{"formula": "(100) Sr2AgAl surface", "sg": "P21/m", "case": "11.9 Å film", "xc": "LDA", "D(E) averaged from about 0.2 eV below to about 0.2 eV above EF [states/eV per atom]": 0.756}
{"formula": "LaOBr", "case": "(101) film, about 14 Å thick, with Bi for the outermost La", "xc": "HSEsol", "calculated band-gap energy [eV]": 3.38}